We ran r2SCAN on monoclinic TiNb3Se2 [C2/m, no. 12] and found that its shear modulus is 54 GPa and its Young's modulus is 140 GPa.
When the neutral point defect Va_Ca in hexagonal CaPt5 [P6/mmm, no. 191] is calculated with r2SCAN, the energy of a vacancy of the least electronegative element is 5.15 eV and the change of the net moment by a vacancy is 0.00 μB.
We ran r2SCANh on triclinic PbLu15W7TcO48 [P1, no. 1] and found that its volume is 12.0 Å³/atom.
When trigonal ScHf6Sn2N6 [P-3m1, no. 164] is calculated with r2SCAN, the volume is 13.8 Å³/atom.
We ran r2SCAN+rVV10 on rhombohedral K3Rh9In3Sn8 [R-3m, no. 166] and found that its volume is 23.4 Å³/atom.
When LaCuTeSe [P3m1] is calculated with a fit to the RPA's screening (on r2SCAN's bands), the inverse range of the screening is 1.23 Å⁻¹.
We ran r2SCAN+rVV10 on the (110) surface of Na2ZrGe2O7 [P-1] and found that its surface energy is 1.02 J/m2.
We ran r2SCAN on orthorhombic RhIrO4 [Cmmm, no. 65] and found that its volume is 10.5 Å³/atom.
When ZnBeO2 [Pmc21] is calculated with G0W0 with spin-orbit coupling, the theoretical band gap is 5.29 eV.
When Nb6W5Pd [P4/mmm] is calculated with r2SCAN, the shear modulus is 79 GPa and the Young's modulus is 214 GPa.
We ran r2SCAN on the (22-1) surface of monoclinic YMgAlGeO6 [P21/c, no. 14] and found that its surface energy is 1.14 J/m2.
When the (001) surface of tetragonal Mg3Pd4P [P4/nmm, no. 129] is calculated with r2SCAN, the work function is 5.32 eV.